First-principles data

HSE06 on r²SCAN geometries predicts that an O atom (bonded to 2 In and 2 Zn; 3.69 Å from the defect) at an O vacancy holding two H (charge 0; as one H on metal and a hydroxyl; the missing O was bonded to 2 In and 1 Ga; nearest metals Ga at 1.9 Å, In at 2.3 Å, In at 2.5 Å, Zn at 3.2 Å and Zn at 3.8 Å) in amorphous In-Ga-Zn oxide (In:Ga:Zn = 5:1:6) (remark: such values missed their lab check; a learned potential made the glass; it may ionize in a larger cell) has a ¹⁷O quadrupole coupling constant (C_Q) of -2.56 MHz. LAK on r²SCAN geometries predicts that an O atom (bonded to 3 Ga at 1.84 to 1.89 Å) in amorphous Ga-Zn-O with Ga:Zn = 5:1 (defect-free quenched configuration #6) (remark: such values missed their lab check; a learned potential made the glass) has a ¹⁷O quadrupole coupling constant (C_Q) of 5.71 MHz. optB88-vdW//rev-vdW-DF2 gives CH2C(CH2)N* dissociation to CH2CN* and CH2* on Ni–Si-terminated NiSi(111) with an adlayer of 2.6 Ni atoms nm⁻² (surface cell area 1.16 nm²) (remark: not checked against measurements) a reaction energy relative to isolated adsorbed species, without coadsorbate interactions of 0.22 eV. PBEsol ΔSCF on r²SCAN+rVV10 geometries gives a C atom (in C4H13N2Si; bonded to 3 H and N; one of 4 alike) of the adsorbed product of the step O-H* + SiH(NMe2)3 → O-SiH(NMe2)2* + HNMe2 on hydroxylated cubic bixbyite In2O3(111) (3.4 bridging OH/nm²) (0.56 nm⁻² coverage) (remark: not checked against measurements; the product may have lower forms) a ΔEB(C 1s) relative to gas-phase 3DMAS (C bound to 3 H and N) of -1.04 eV.